Calculated properties

We ran PBE on an ultrathin sheet of zinc indium sulfide (+1.2% equibiaxial in-plane strain) and found that its E$_{strain}$ is 2.289 meV/atom and its mean normal membrane stress (tension positive) is 1.909 N/m.
When TiWO$_{5}$ (Pmn2$_{1}$) ((100) plane strained biaxially by -0.75%) is calculated with PET-OMat-S (machine-learned potential), the E$_{strain}$ is 1.541 meV/atom and the mean in-plane stress σ$_{∥}$ (positive = tensile) is -2.541 GPa.
We ran PET-OMAD-S (machine-learned potential) on YSc$_{5}$N$_{6}$ (P$\bar{3}$m1) ((0001) plane strained biaxially by -2.4%) and found that its E$_{strain}$ is 19.94 meV/atom and its mean in-plane stress σ$_{∥}$ (positive = tensile) is -11.70 GPa.
We ran PBE+D3 on Al2PSb (P-4m2) (+1.2% uniaxial strain along [100]) and found that its E$_{strain}$ is 1.041 meV/atom and its uniaxial tensile stress (negative in compression) is 1.142 GPa.
When HfSnSSe$_{3}$ (P3m1) (+3% biaxial strain in (0001), no Poisson relaxation) is calculated with PBE+D3(BJ), the E$_{strain}$ is 18.20 meV/atom and the mean in-plane stress σ$_{∥}$ (positive = tensile) is 3.822 GPa.
When cubic perovskite barium titanate (+2% [111] uniaxial strain, lateral dimensions fixed) is calculated with PBE, the E$_{strain}$ is 4.783 meV/atom and the uniaxial tensile stress (negative in compression) is 6.076 GPa.
When TaMo$_{6}$ (Fmmm) ([010] axis strained uniaxially by +1%) is calculated with EAM (force field), the E$_{strain}$ is 1.472 meV/atom and the uniaxial tensile stress (negative in compression) is 2.974 GPa.
We ran PET-OMAD-S (machine-learned potential) on Si$_{2}$CGe (Cm) ([100] axis strained uniaxially by +1.2%) and found that its E$_{strain}$ is 1.144 meV/atom and its uniaxial tensile stress (negative in compression) is 2.082 GPa.
When ordered In$_{0.4}$Ga$_{0.2}$Al$_{0.4}$P (Cm) (-3% biaxial strain in (010), no Poisson relaxation) is calculated with PBE, the E$_{strain}$ is 23.99 meV/atom and the mean in-plane stress σ$_{∥}$ (positive = tensile) is -5.870 GPa.
When actinium nitride (P6$_{3}$mc) ((0001) plane strained biaxially by +0.75%) is calculated with PET-OMat-S (machine-learned potential), the E$_{strain}$ is 0.644 meV/atom and the mean in-plane stress σ$_{∥}$ (positive = tensile) is 0.550 GPa.
We ran PBE on Pb3S2Se (C2/m) (+3% shear strain between [001] and [010]) and found that its E$_{strain}$ is 1.511 meV/atom and its σ$_{shear}$ is 0.575 GPa.
When alpha-quartz SiO2 (P3221) (+2% biaxial strain in the (0001) plane) is calculated with PET-OMAD-S (machine-learned potential), the E$_{strain}$ is 2.627 meV/atom and the mean in-plane stress σ$_{∥}$ (positive = tensile) is 1.561 GPa.
When TaNb$_{5}$N$_{6}$ (C2/m) (+2% biaxial strain in (001), no Poisson relaxation) is calculated with PET-MAD-S 1.6 (machine-learned potential), the E$_{strain}$ is 16.68 meV/atom and the mean in-plane stress σ$_{∥}$ (positive = tensile) is 11.69 GPa.
We ran PET-OMat-S (machine-learned potential) on NaBiTiSnO6 (R3) (-1% uniaxial strain along [11-20]) and found that its E$_{strain}$ is 0.684 meV/atom and its uniaxial tensile stress (negative in compression) is -1.711 GPa.
When ScB12 (Fm-3m) (-1.5% biaxial strain in the (110) plane) is calculated with PET-MAD-S 1.6 (machine-learned potential), the E$_{strain}$ is 6.106 meV/atom and the mean in-plane stress σ$_{∥}$ (positive = tensile) is -8.672 GPa.
We ran PET-OMat-S (machine-learned potential) on Sr2NiMoO6 (I4/m) (+1% uniaxial strain along [100]) and found that its E$_{strain}$ is 0.668 meV/atom and its uniaxial tensile stress (negative in compression) is 1.690 GPa.